Calculated properties

rev-vdW-DF2 predicts that HCHO adsorbed on Mo(111) has a shortest bond from adsorbate C to surface Mo of 2.31 Å, a shortest bond from adsorbate O to surface Mo of 2.10 Å, a longest C-H bond length within the adsorbate of 1.11 Å and a C-O bond length within the adsorbate of 1.44 Å. rev-vdW-DF2 predicts that CHOH on Mo/N-terminated β-Mo₂N(001) (remark: the program warned about an electronic state; some starts fell apart, so it may be short-lived) has a shortest bond from adsorbate C to surface Mo of 2.11 Å, a shortest bond from adsorbate O to surface Mo of 2.29 Å, a C-H bond length within the adsorbate of 1.11 Å, a C-O bond length within the adsorbate of 1.50 Å and a O-H bond length within the adsorbate of 0.98 Å.